DFT results

According to rev-vdW-DF2//r²SCAN+rVV10, the reaction Hf* + F* + H(Me2amd)(g) → Hf(Me2amd)* + HF(g) (Me2amd = N,N'-dimethylacetamidinate) at a top Hf atom (originally bonded to 6 F) on HfF4(100) (1.52 nm² cell) (remark: not checked against measurements) has a reaction energy of the ligand's uptake of -0.31 eV.
At the rev-vdW-DF2//r²SCAN+rVV10 level, the reaction AlCl2* + F* + HCl(g) → AlCl3* + HF(g) at a top Al atom (originally bonded to 5 F) on α-AlF3(01-12) at its fivefold site (1.92 nm² cell) (remark: not checked against measurements; a state may be metastable) shows a reaction energy of the ligand's uptake of 1.40 eV.
According to ωB97M-V//r²SCAN+rVV10, the reaction Zr(HCOO)* + HCOOH(g) → Zr(HCOO)2* + H* (on O) at a top Zr atom (originally bonded to 6 O) on clean m-ZrO2(-111) (1.33 nm² cell) (remark: not checked against measurements; a state may be metastable) has a reaction energy of the ligand's uptake of -2.11 eV.
At the r²SCAN+rVV10 level, the reaction ZnCl2* + CO(g) → ZnCl2(CO)* at a top Zn atom (originally bonded to 3 O) on bare wz-ZnO(10-10) (1.34 nm² cell) (remark: not checked against measurements; a state may be metastable) shows a reaction energy of the ligand's uptake of -0.27 eV.